DFT results

crystal & space group & case & functional & remark & result \\
\hline
Y-Ni-Al compound YNiAl₂ & Cmmm, orthorhombic & (100) slab, 4.2 Å thin film & MACE-MPA-0 (machine-learned potential) & - & E_surf 1.3 J/m² \\
cesium cadmium zinc arsenide (CsCdZn₃As₃) & Pmm2, orthorhombic & Hg on the Zn site (HgZn) (site 2 of 3), 1 in every 12 substituted & HSE06 & doubtful: it includes the strain energy of another functional's geometry & substitutional energy 0.8 eV \\
ordered Hf₀.₅Ti₀.₅Zr₄In & C2/m, monoclinic & - & r2SCAN & - & calculated density 7.381 g/cc; ⟨dNN⟩ 3.108 Å; lattice parameter a 8.871 Å; lattice parameter b 8.801 Å; unit-cell edge length c 7.183 Å; ∠(a, c) of the conventional cell 108.0 ° \\
Ti-Ta-W compound TiTaW & P3m1, trigonal & Mn on the Ta site (MnTa), 1 in every 9 substituted & r2SCAN+rVV10 & doubtful: it includes the strain energy of another functional's geometry & substitutional energy 0.4 eV \\
vanadium telluride (V₃Te₂) & I4/mmm, tetragonal & ultrathin sheet, 3 ML & r2SCAN+D3(BJ) & doubtful & energy of cleavage 0.6 J/m² \\
Sc₈C₃O & R3̄m, rhombohedral & Ti on the Sc site (TiSc) (next to 3 C), 1 in every 16 substituted & r2SCAN & - & DOS near EF (about ±0.4 eV) 0.606 states/eV per atom \\
Sn3Sb2Se6 & P-31m & - & OFR2 & doubtful: it includes the strain energy of another functional's geometry & heat of formation -0.3 eV/atom \\
TiIrGe & P-62c & - & optB86b-vdW & - & DOS near EF (about ±0.4 eV) 0.464 states/eV per atom \\
Ni-Ag-Zn compound NiAg₆Zn & P4/mmm, tetragonal & - & PBEsol+DMFT & - & largest long-lived d-shell local moment in the paramagnetic state 0.461 μ_B; largest instantaneous d-shell moment m_inst 0.983 μ_B; quasiparticle mass enhancement 1.966 \\
barium titanium ruthenium oxide (Ba₂TiRuO₆) & P4/mmm, tetragonal & F on the O site (FO) (next to 2 Ru), 1 in every 18 substituted & r2SCAN & - & lattice parameter a 4.004 Å; unit-cell edge length c 8.027 Å; average distance from the dopant site to its 2 nearest neighbors 2.149 Å; ΔV_atom/V_atom 1.105 % \\
ordered Hf₀.₂₅Zr₀.₇₅SeTe & Cm, monoclinic & Sb on the Te site (SbTe) (site 4 of 4), dopant: Sb, 6.25% & rMS-RPBEl & - & DOS near EF (about ±0.4 eV) 0.230 states/eV per atom \\
ordered Ge₀.₇Si₀.₃ & Cm, monoclinic & - & BEEF-vdW & - & calculated width of the largest electronic gap close to EF 0.567 eV; calculated energy gap between occupied and unoccupied states 0.567 eV \\
Cs3Na3As2 & R-3m & neutral Li interstitial, 32-atom cell & HSE06 & - & calculated width of the largest electronic gap close to EF 0.670 eV; calculated energy gap between occupied and unoccupied states 0.000 eV \\
ZrNbW4 & F-43m & Hf substituting for W, 1 in 16 & r2SCAN & - & substitutional energy 0.3 eV \\
yttrium scandium indium nitride (YSc₂In₃N₆) & Cm, monoclinic & - & LDA & - & calculated width of the largest electronic gap close to EF 0.997 eV; calculated energy gap between occupied and unoccupied states 0.997 eV \\
Sc4RhPd3 & P4/mmm & Ag substituting for Pd (next to 6 Pd and 8 Sc), 1 in 12 & PBEsol & - & substitutional energy 1.2 eV \\
Cr-Cu-Al compound CrCuAl₂ & P4/mmm, tetragonal & Mn on the Cr site (MnCr), 1 in every 8 substituted & SevenNet-l3i5 (machine-learned potential) & doubtful: it relaxed to a cell whose proportions differ from the given one's by over 8% & substitutional energy -0.5 eV \\
Sc3NiCu2 & Cmmm & neutral Sc-on-Cu antisite, 24-atom cell & r2SCAN+rVV10 & - & DOS near EF (about ±0.4 eV) 0.733 states/eV per atom \\
La-Ru-Ni compound La₂RuNi₃ & R3̄m, rhombohedral & Y on the La site (YLa), 1 in every 8 substituted & vdW-DF-cx & doubtful: it includes the strain energy of another functional's geometry & substitutional energy -0.4 eV \\
CsCl-type CoSi & Pm3̄m, cubic & Zn on the Co site (ZnCo), dopant: Zn, 3.12% & PBEsol+DMFT & - & largest long-lived d-shell local moment in the paramagnetic state 0.268 μ_B; largest instantaneous d-shell moment m_inst 1.317 μ_B \\
Hf-Ir-Zn compound Hf₄IrZn₃ & Pmmm, orthorhombic & neutral Hf-site vacancy (VHf) (next to 6 Hf, 2 Ir and 6 Zn), simulation box of 32 atoms & PBEsol & - & DOS near EF (about ±0.4 eV) 0.537 states/eV per atom \\
Ge2SeTe & Pmc21 & - & r2SCAN+rVV10 & - & hole eff. mass (directional harmonic avg.) 0.464 m_e \\
lead titanium oxide (PbTiO₃) & C2/m, monoclinic & (010) slab, 7.6 Å thin film & SevenNet-0 (machine-learned potential) & - & E_surf 0.4 J/m² \\
tantalum palladium selenide (Ta₂PdSe₆) & C2/m, monoclinic & neutral Pd on the Se site (PdSe) (site 3 of 3), 27-atom supercell, elemental reference states & HSE06 & doubtful: it includes the strain energy of another functional's geometry & defect formation energy 1.1 eV \\